First-principles data

HSE06 run on Sr2PtAuN (P4/mmm, #123) finished: electronic DOS in a window of about ±0.4 eV centered on the Fermi energy = 0.351 states/eV per atom
HSE06 run on Ga4Al2P3Sb3 (Pm, #6), neutral missing Sb atom (V_Sb) (next to 1 Al and 3 Ga), 24-site supercell, all Δμ = 0 relative to the elemental phases (remark: doubtful: it includes the strain energy of another functional's geometry) finished: E_form = 2.86 eV
HSE06 run on orthorhombic lanthanum titanium trioxide, Mn substituting for Ti (Mn_Ti), sublattice concentration 1/8 (remark: doubtful: the cells may be in different spin or electronic states, so their differences needn't come from the stated change) finished: electronic DOS in a window of about ±0.4 eV centered on the Fermi energy = 0.012 states/eV per atom
DD-RSH-CAM run on Mo2SSe2Te (P3m1, #156), Bi substituting for Te (Bi_Te), sublattice concentration 1/4 (remark: doubtful: the step to a band edge, which was taken from another method's bands, may not hold here) finished: calculated HOMO-LUMO gap = 0.000 eV
N12-SX run on CsBeBr3 (Cmc21), (010) surface, 14.2 Å film (remark: doubtful: the cells may differ in a second way, such as a distortion that only some of them made, so their differences needn't come from the stated change) finished: conduction band minimum below the vacuum level = 1.34 eV
r2SCAN+D4 run on BaMgO2(100) surface (P4/nmm, #129), 9.8 Å thick film finished: conduction band minimum below the vacuum level = 0.98 eV
PET-MAD-S 1.6 (machine-learned potential) run on Zr3InC (C2/m, #12) finished: E_f = -0.62 eV per atom
r2SCAN-L run on Zr3NbC2N2 (P-6m2), neutral Zr vacancy (next to 3 C and 3 N), 32-atom cell finished: electronic DOS in a window of about ±0.4 eV centered on the Fermi energy = 0.304 states/eV per atom
rev-vdW-DF2 run on PdNi3GeSi3 (R3, #146), Au substituting for Pd (Au_Pd), sublattice concentration 1/4 (remark: doubtful: it includes the strain energy of another functional's geometry) finished: energy of substitution = 1.88 eV
PBEsol run on Ba2Pd2SeS3 (Pm, #6) finished: transverse wave speed c_T in a polycrystalline solid = 1.746 km/s, Debye temperature Θ_D from the average sound velocity = 198.4 K
HSE06+D3(BJ) run on TaW3Se8 (Imm2, #44), neutral Ta on the W site (Ta_W) (site 2 of 2), 24 atoms per supercell finished: electronic DOS in a window of about ±0.4 eV centered on the Fermi energy = 0.231 states/eV per atom
HSE06 run on Sr2Pd3Ge (R-3m, #166), neutral Ge on the Pd site (Ge_Pd), 24-site supercell, all Δμ = 0 relative to the elemental phases (remark: doubtful: it includes the strain energy of another functional's geometry) finished: E_form = 0.95 eV
PBEsol+DMFT run on epsilon-Fe3Ge finished: largest persistent d-electron local moment in the paramagnet = 1.320 μB, maximum equal-time d-shell moment = 2.110 μB
PBEsol run on YAgAl (P-62m, #189) finished: bulk modulus B = 87 GPa
r2SCAN run on CdHgSeTe (P2), Al substituting for Hg (next to 2 Se and 2 Te), 1 in 6 finished: unit-cell parameter a = 7.270 Å, length of lattice vector b = 4.456 Å, length of lattice vector c = 10.42 Å, ⟨d_NN⟩ (dopant site, 4-fold coordination) = 2.525 Å, relative change in volume per atom = -1.738 %
EAM (force field) run on Zr4Ag(101) surface (I4/m, #87), 10.7 Å thick film finished: E_surf = 1.67 J/m²